Simulation summary

| formula | symmetry | system | functional | result | experimental value |
|---|---|---|---|---|---|
| LaScSi3 | Cmcm | - | isotropic Eliashberg theory in r2SCAN | superconducting temperature by isotropic Eliashberg theory 0.2 K | - |
| V3N2 | R-3c | - | isotropic Eliashberg theory in PBEsol | superconducting temperature by isotropic Eliashberg theory 5.2 K | - |
| Nb5In | Cmmm | - | isotropic Eliashberg theory in r2SCAN | superconducting temperature by isotropic Eliashberg theory 3.4 K | - |
| La3B2N4 | Immm | - | isotropic Eliashberg theory in r2SCAN | superconducting temperature by isotropic Eliashberg theory 0.0 K | - |
| BaZn | Pm-3m | - | isotropic Eliashberg theory in r2SCAN | superconducting temperature by isotropic Eliashberg theory 1.2 K | - |
| delta′-Ti2N | - | - | isotropic Eliashberg theory in r2SCAN | superconducting temperature by isotropic Eliashberg theory 0.0 K | - |
| BaIn2 | Imma | spin-orbit: if heavy | isotropic Eliashberg theory in r2SCAN | superconducting temperature by isotropic Eliashberg theory 0.0 K | - |
| Sc3Ni4Ge4 | Immm | - | isotropic Eliashberg theory in r2SCAN | superconducting temperature by isotropic Eliashberg theory 0.0 K | - |
| Hf5In | P4/mmm | spin-orbit: if heavy | Eliashberg theory (on r2SCAN's linear response, with PBEsol's spin-orbit correction) | superconducting temperature by isotropic Eliashberg theory 0.8 K; superconducting temperature by anisotropic Eliashberg theory in r2SCAN, with any correction for spin-orbit coupling 0.9 K; electron-phonon coupling λ 0.49; logarithmic mean energy of the phonons that couple in r2SCAN, with any correction for spin-orbit coupling 10.9 meV; Sommerfeld coefficient γ in r2SCAN, with any correction for spin-orbit coupling 17.69 mJ/(mol K²); London penetration depth without defects 106 nm | - |
| SrGa5 | P6/mmm | - | isotropic Eliashberg theory in r2SCAN | superconducting temperature by isotropic Eliashberg theory 8.7 K | - |
| Sc2RuZn3 | R-3m | - | isotropic Eliashberg theory in r2SCAN | superconducting temperature by isotropic Eliashberg theory 0.4 K | - |
| PmHg2Te | Cmcm | - | isotropic Eliashberg theory in r2SCAN | superconducting temperature by isotropic Eliashberg theory 1.9 K | - |
| Cu3SiS4 | I-42m | - | isotropic Eliashberg theory in r2SCAN | superconducting temperature by isotropic Eliashberg theory 0.2 K | - |
| HfTa3Si2 | Fmm2 | - | isotropic Eliashberg theory in r2SCAN | superconducting temperature by isotropic Eliashberg theory 0.6 K | - |
| TiAl3-type NbGa3 | - | - | isotropic Eliashberg theory in PBEsol | superconducting temperature by isotropic Eliashberg theory 0.0 K | - |
| Y2Tc2C3 | C2/m | - | isotropic Eliashberg theory in r2SCAN | superconducting temperature by isotropic Eliashberg theory 1.2 K | - |
| Ho4GaGe3 | Pmm2 | - | isotropic Eliashberg theory in r2SCAN | superconducting temperature by isotropic Eliashberg theory 0.0 K | - |
| HfCu4Cd | F-43m | - | isotropic Eliashberg theory in r2SCAN | superconducting temperature by isotropic Eliashberg theory 0.0 K | - |
| Nb7B4C4 | Immm | - | isotropic Eliashberg theory in r2SCAN | superconducting temperature by isotropic Eliashberg theory 0.5 K | - |
| Li3TiIn4 | P4/mmm | - | isotropic Eliashberg theory in r2SCAN | superconducting temperature by isotropic Eliashberg theory 1.0 K | - |
| LaRuSi3 | I4mm | - | isotropic Eliashberg theory in r2SCAN | superconducting temperature by isotropic Eliashberg theory 1.1 K | - |
| AlTiN2 | R-3m | - | isotropic Eliashberg theory in r2SCAN | superconducting temperature by isotropic Eliashberg theory 2.3 K | - |
| Ti2VC3 | Immm | - | isotropic Eliashberg theory in r2SCAN | superconducting temperature by isotropic Eliashberg theory 4.0 K | - |
| CaAgIn4 | Cmcm | - | isotropic Eliashberg theory in r2SCAN | superconducting temperature by isotropic Eliashberg theory 0.5 K | - |
| ScTi4N5 | Immm | - | isotropic Eliashberg theory in r2SCAN | superconducting temperature by isotropic Eliashberg theory 8.4 K | - |
| Hf2Zr2O | C2/m | spin-orbit: if heavy | Eliashberg theory (on r2SCAN's linear response, with PBEsol's spin-orbit correction) | superconducting temperature by isotropic Eliashberg theory 0.0 K; superconducting temperature by anisotropic Eliashberg theory in r2SCAN, with any correction for spin-orbit coupling 0.0 K; electron-phonon coupling λ 0.33; logarithmic mean energy of the phonons that couple in r2SCAN, with any correction for spin-orbit coupling 14.5 meV; Sommerfeld coefficient γ in r2SCAN, with any correction for spin-orbit coupling 6.28 mJ/(mol K²); product of λ and the phonons' mean square energy in r2SCAN, with any correction for spin-orbit coupling 118 meV² | - |
| ScHf2N3 | P-3m1 | - | isotropic Eliashberg theory in r2SCAN | superconducting temperature by isotropic Eliashberg theory 4.1 K | - |
| ScPt2Si | Pnma | - | isotropic Eliashberg theory in PBEsol | superconducting temperature by isotropic Eliashberg theory 0.0 K | - |
| Al2Ti5N3 | R-3m | - | isotropic Eliashberg theory in r2SCAN | superconducting temperature by isotropic Eliashberg theory 1.3 K | - |
| Hf3Si2 | P4/mbm | - | isotropic Eliashberg theory in PBEsol | superconducting temperature by isotropic Eliashberg theory 0.2 K | - |
| Y4AsTe3 | Cmmm | - | isotropic Eliashberg theory in r2SCAN | superconducting temperature by isotropic Eliashberg theory 0.0 K | - |
| NaCl-type YS | - | - | isotropic Eliashberg theory in PBEsol | superconducting temperature by isotropic Eliashberg theory 2.5 K | superconducting temperature 1.9 K (NaCl type, 10% vacancies) |